crystal	symmetry	system	theory	remark	energy relative to the Pm ordering [meV per atom]
NbPtAg₃Pd	C2/m, monoclinic	-	r2SCAN-L	doubtful: it includes the strain energy of another functional's geometry	9.824
Mo2SSe3	P-1	-	rMS-RPBEl	doubtful: it includes the strain energy of another functional's geometry	-0.368
BaSrH₂Br₄	P1, triclinic	P1-type order, 58% pairs of dissimilar atoms	DFT-PBEsol	-	5.010
K₂MgZrSe₃S	C2/m, monoclinic	C2/m-type order, 44% pairs of dissimilar atoms	DFT-PBEsol	-	7.960
Al3GaN3P	P1	-	DFT-PBEsol	-	-15.26
TlInSn₂Bi₂	Pc, monoclinic	-	PET-OMat-S (machine-learned potential)	-	1.640
AlInGa₂PSb₃	P1, triclinic	P1-type order, 83% pairs of dissimilar atoms	DFT (r2SCAN)	-	-4.452
RhNiSi3Ge	P21/m	-	optPBE-vdW	doubtful: it includes the strain energy of another functional's geometry	0.324
PbCd₃S₄	Cc, monoclinic	-	hybrid DFT (HSE06)	-	-4.306